Simulation summary

MoMnN (P2/c, no. 13)
functional: r2SCAN
net magnetic moment μ: 0.89 μ_B/atom